Q: What does r2SCAN give for a neutral missing hafnium atom in a sheet of ordered Hf0.5Zr0.25Ti0.25Te2 (cell size N_atoms = 36)?
A: The density of states within about 0.4 eV of the Fermi level is 0.348 states/eV per atom.